Simulation summary

According to rMS-RPBEl, a Gd atom occupying a Nb lattice site in wolframite-type scandium niobate [#13] (1 out of 4) has a M_tot per cell of 5 μB and a maximum local spin moment of 6.705 μB.
At the RS-DDH level, a H atom occupying an O lattice site (site 4 of 4) in Al2SiO5 [#58] (1 out of 20) (remark: doubtful) shows a calculated widest DOS gap near the Fermi level EF of 3.786 eV. Experiment gives undoped Al2SiO5 (andalusite, Pnnm) a band gap of 9.2 eV (300 K, normal-incidence specular reflectance).
At the GGA-PBEsol level, a K atom occupying a Sr lattice site in PdSrF4 [#140] (1 out of 4) shows a calculated widest DOS gap near the Fermi level EF of 1.384 eV and a calculated E_gap (HOMO-LUMO) of 0.000 eV.
According to PET-OMat-S (machine-learned potential), AlNi2Pt6 [#12] has a formation enthalpy of -0.34 eV/atom.
At the HSE level, the (100) surface of Fe8Al2Si [C2/m] (5.0 Å film) (remark: doubtful: it includes the strain energy of another functional's geometry) shows a surface energy per unit area of 1.59 J/m².
At the HISS level, the (010) surface of BaAg2Te2 [Pnma] (6.9 Å film) shows an IP of 4.66 eV.
At the WC level, a Hf atom occupying a Ti lattice site in ramsdellite titania (1 out of 8) shows a calculated widest DOS gap near the Fermi level EF of 2.608 eV and a calculated E_gap (HOMO-LUMO) of 2.608 eV. In experiments on undoped TiO2 (phase not stated), the band gap is 3.2 eV.
According to DFT-LDA, a neutral missing Al atom in trinickel aluminide [#194] (24-atom supercell, Ni-rich conditions) (remark: doubtful: it includes the strain energy of another functional's geometry) has a formation energy of 2.54 eV.
According to MS-B86bl, Pb substituting for In (next to 4 Ag and 6 Au) in Au3Ag2In3 [C2/m] (1 in 9) (remark: doubtful: it includes the strain energy of another functional's geometry) has a substitution energy of 0.58 eV.
According to GAM, VZrHf5N7 [#160] (remark: not the ground state; doubtful: it includes the strain energy of another functional's geometry) has a formation enthalpy of -0.89 eV/atom.
At the r²SCAN level, a Si atom occupying an Al lattice site (2-fold site) in Al5Ru [#140] (2.5% Si substitution) shows a N(E) within ~0.4 eV of EF of 0.405 states/eV per atom.
According to DD-r²SCANH, a Se atom occupying a Br lattice site in RbBrF2 [#194] (1 out of 8) has a calculated widest DOS gap near the Fermi level EF of 2.586 eV, a M_tot per cell of 1 μB and a maximum local spin moment of 0.566 μB.
According to r²SCAN, Ru2Sc3Mg [#123] has a unit cell dimension a of 3.236 Å and a lattice parameter c of 10.84 Å.
At the GGA-PBEsol level, Ru5VTa2 [#55] shows a N(E) within ~0.4 eV of EF of 0.571 states/eV per atom.
At the HSE level, SmTl [Pm-3m] shows a net magnetic moment μ of 2.91 μB/atom.
According to r²SCAN, neutral antisite vanadium on the Al sublattice (next to 7 Fe and 7 V) in Al2Fe3V3 [#160] (periodic cell with 32 atoms) (remark: doubtful) has a maximum host-atom displacement of 0.084 Å.
At the GGA-PBEsol level, a (010) film of Sr2FeTaO6 (about 11 Å thick, with Se for the outermost O) shows a N(E) within ~0.2 eV of EF of 0.279 states/eV per atom, a spin polarisation in the vicinity of the Fermi level of -78.85 % and a maximum local spin moment of 3.655 μB.
According to SevenNet-l3i5 (machine-learned potential), Al4Ni3Ru2Ti [#99] has a cell volume per atom of 13.0 Å³/atom.
According to GGA-PBEsol, Fe2InGa3Se8 [C2] has a net magnetic moment μ of 0.57 μB/atom.
At the GGA-PBEsol level, YInSe3 [P21/m] (remark: without LO-TO splitting) shows an ω_max(Γ) of 248 cm⁻¹.
According to GGA-PBEsol, Cs2MnCl4Br2 [I4/mmm] (remark: doubtful) has a hole eff. mass (directional harmonic avg.) of 1.409 m₀.
According to GGA-PBEsol, the (010) surface of MoRhP [Pnma] (7.8 Å film) has a surface energy per unit area of 2.73 J/m².
At the HSE06+D3 level, GaAl5Se6 [#8] shows a cell volume per atom of 25.2 Å³/atom.
At the GGA-PBEsol level, the (10-10) surface plane of GaInPt4Y2 [#164] (slab thickness = 11.5 Å) shows a surface energy per unit area of 1.79 J/m².
According to TPSS, a neutral missing Mg atom in MgRa2Sb2 [#72] (30-atom supercell, referenced to the pure elements) (remark: doubtful: it includes the strain energy of another functional's geometry) has a formation energy of 2.01 eV.
According to DFT-LDA, a Pb atom occupying an In lattice site (next to 2 P and 2 Sb) in In4P3Sb [#25] (1 out of 16) (remark: doubtful: it includes the strain energy of another functional's geometry) has a substitution energy of 1.24 eV.
According to WC, the (110) surface of CuSnSb [F-43m] (4.6 Å film) has a workfunction of 4.44 eV.
At the revTPSS level, a W atom occupying a Ta lattice site in CuCo3NbTa [#160] (1 out of 4) shows a N(E) within ~0.4 eV of EF of 1.331 states/eV per atom.
At the r²SCAN+D3(BJ)-ATM level, GaRuSr2 [#160] shows a N(E) within ~0.4 eV of EF of 0.659 states/eV per atom.
According to optB86b-vdW, a Pt atom occupying a Li lattice site in lithium niobite (LiNbO2) (1 out of 8) (remark: doubtful: it includes the strain energy of another functional's geometry) has a substitution energy of 6.22 eV.
At the r²SCAN level, the (111) surface plane of Ni3Rh [#221] (slab thickness = 6.2 Å) shows a N(E) within ~0.2 eV of EF of 0.969 states/eV per atom, a spin polarisation in the vicinity of the Fermi level of -59.39 % and a maximum local spin moment of 1.036 μB.
At the r²SCAN+SOC level, a neutral Sn vacancy (4-fold site) in Sr2Ir4ZnSn3 [P-4m2] (30-atom cell) shows a N(E) within ~0.4 eV of EF of 0.509 states/eV per atom.